When Ti3Fe3BeGe2 in P-62m is calculated with DFT-r2SCAN, the net spin moment is 0.0 Bohr magnetons per atom.
When LiMnFeO4 in Cm is calculated with r2SCAN+U, the net spin moment is 0.0 Bohr magnetons per atom.
We ran r2SCAN+U on MnB2O4 in Pbcn and found that its net spin moment is 0.0 Bohr magnetons per atom.
When KLaO2 in R-3m is calculated with DFT-HSE06, the net spin moment is 0.0 Bohr magnetons per atom.
When GdNiGe in Pnma is calculated with DFT-r2SCAN, the net spin moment is 0.0 Bohr magnetons per atom.
When Li2VF6 in P42/mnm is calculated with r2SCAN+U (remark: the magnetic order is undecided), the net spin moment is 0.1 Bohr magnetons per atom.
When GdNiP in I41md is calculated with DFT-r2SCAN, the net spin moment is 2.4 Bohr magnetons per atom.
When ZrMn3FePt5 in Pm is calculated with DFT-r2SCAN, the net spin moment is 0.0 Bohr magnetons per atom.